Task: estimate the DFT (PBEsol) result for Mn5Pt (space group C2/m, No. 12) (remark: doubtful).
Answer: polycrystalline P-wave velocity 5.484 km/s, S-wave velocity of the polycrystalline material 3.329 km/s and Debye temperature derived from elastic moduli 481.8 K